{"formula": "rhombohedral AlCu4CoRu2", "sg": "R3m", "case": "manganese-on-ruthenium substitution (next to 3 Al, 1 Co, 7 Cu and 3 Ru), 1 in 8", "xc": "PBEsol", "density of electronic states g(E) within roughly 0.4 eV on either side of the Fermi level [states/eV per atom]": 0.745, "degree of spin polarisation around EF [%]": -15.29, "M_tot per cell [μ_B]": 12.06, "largest local spin magnetic moment μ_spin [μ_B]": 3.101}
{"formula": "triclinic Ag2SrSiSSe3", "sg": "P1", "case": "neutral selenium vacancy (site 1 of 3), 32-atom cell, from the pure elements", "xc": "r²SCAN+D3(BJ)", "formation energy [eV]": 2.08}
{"formula": "monoclinic ordered Al2Se0.5S1.5Te", "sg": "Cm", "xc": "PBEsol", "bulk elastic modulus [GPa]": 27}
{"formula": "monoclinic SnHf3O8", "sg": "P2", "case": "sulfur-on-oxygen substitution (site 1 of 4), 1 in 16", "xc": "HSE06", "theoretical largest energy gap near the Fermi level [eV]": 3.934, "theoretical gap between the highest occupied and lowest unoccupied levels [eV]": 3.934}
{"formula": "hexagonal Hf3BaN4", "sg": "P63/mmc", "case": "bismuth-on-hafnium substitution (site 2 of 2), 1 in 18", "xc": "HSE06", "density of electronic states g(E) within roughly 0.4 eV on either side of the Fermi level [states/eV per atom]": 0.217}
{"formula": "tetragonal Cr5V3", "sg": "P4/mmm", "xc": "HSE06", "density of electronic states g(E) within roughly 0.2 eV on either side of the Fermi level [states/eV per atom]": 0.484}
{"formula": "orthorhombic Co3PtSi2", "sg": "Pmc21", "xc": "MACE-MPA-0 (machine-learned potential)", "bulk elastic modulus [GPa]": 236}
{"formula": "Sc3Ni2In4", "sg": "P-6", "case": "Ga substituting for In (11-fold site), 1 in 12", "xc": "r²SCAN+rVV10+SOC", "remark": "doubtful: it includes the strain energy of another functional's geometry", "substitution energy E_sub [eV]": -0.31}
{"formula": "orthorhombic GeAl2O4", "sg": "Ama2", "case": "neutral germanium self-interstitial, 42-atom cell", "xc": "DD-r²SCANH", "theoretical largest energy gap near the Fermi level [eV]": 3.917, "theoretical gap between the highest occupied and lowest unoccupied levels [eV]": 3.917}
{"formula": "ZrS2", "case": "free-standing 2D crystal", "xc": "PBEsol", "ionisation energy [eV]": 6.38}
{"formula": "tetragonal Ni5Pd4Fe4 (100)", "sg": "I4/m", "case": "14.0 Å film", "xc": "PET-OMat-S (machine-learned potential)", "surface energy γ [J m⁻²]": 1.92}
{"formula": "chalcopyrite AlCuTe2", "case": "iron-on-copper substitution, 1 in 8", "xc": "r2SCAN", "substitution energy E_sub [eV]": 0.95}